First-principles data

Cu2HgSiSe3.583S0.417 (#31), chemically disordered alloy; hybrid DFT (HSE06); theoretical Eg bowing factor 0.02 eV
Ca3Ge0.762Sn0.238O (#221), chemically disordered alloy; hybrid DFT (HSE06); theoretical Eg bowing factor 0.01 eV
Bi2Te1.867Se1.133 (#166), chemically disordered alloy; hybrid DFT (HSE06); theoretical Eg bowing factor 0.36 eV